Simulation summary

Formula  System  Functional  Remark  Mean octahedron–anion–octahedron bond angle [°]  Maximum deviation of the cell angles from 90° [°]
perovskite RbNbO3  stress-free, space group Amm2, pseudocubic axes a ≤ b ≤ c  DFT (LDA)  not checked against measurements; the perovskite cell is probably only metastable; the structure is a saddle, not a minimum  172.4  0.1